First-principles data

| Crystal | Space group | Functional | Result |
|---|---|---|---|
| CuF₆Ga | R-3 | r2SCAN | electrons per atom (filled shells, F 2p) 5.6; band centre from the valence band top (filled shells, F 2p) -1.78 eV |
| Au₄MgSrZn₂ | R-3m | r2SCAN | electrons per atom (filled shells, Au 5d) 9.8; band centre from the Fermi level (filled shells, Au 5d) -4.81 eV; electrons per atom (filled shells, Zn 3d) 10; band centre from the Fermi level (filled shells, Zn 3d) -7.59 eV |